First-principles data

A neutral N atom on Si's site in hydrogen-passivated silicon (111) surface (1.15 nm² simulation cell) was studied in HSE06-D3(BJ)//r2SCAN+rVV10 (remark: r2SCAN+rVV10 missed its lab check; includes a rearrangement of the surface), where its segregation energy to the first (surface) atomic layer, referenced to the eighth layer (negative if favorable) equals -0.69 eV, its ΔE$_{seg}$ from layer 8 to layer 2 (negative values favour segregation) equals -0.68 eV, its ΔE$_{seg}$ from layer 8 to layer 3 (negative values favour segregation) equals -0.06 eV and its segregation energy from layer 8 to layer 4, negative if favorable equals -0.15 eV.